First-principles data

## zinc blende BN, Ir dopant on a B site
hybrid DFT (HSE06) results
remark: a charge may not be stable
lowest stable charge state: -2 e

## cubic Sc$_2$O$_3$ in Ia$\bar{3}$, no. 206, Ag at an interstitial site
DD-RSH-CAM results
remark: a further charge may be stable; a lower state may be missing; the guest may have taken a host atom's site; this method missed its lab check
lowest stable charge state: -1 e